DFT results

reaction Ru(C2H5)Cp(CO)2* + O* → Ru(C2H5)Cp(CO)* + CO2* on Ru(0001) precovered with 7.5 O per nm², 1.59 nm² of surface per periodic cell by rev-vdW-DF2 (remark: the barrier may be too low, as DFT didn't follow the whole path) → Ru-C distance in the transition state (breaking bond) 3.01 Å, C-O distance in the transition state (forming bond) 1.75 Å, magnitude of the transition state's imaginary frequency (rigid slab) 451 cm-1, net Bader charge on the adsorbate in the transition state -0.69 e, zero-point correction to the forward barrier -0.06 eV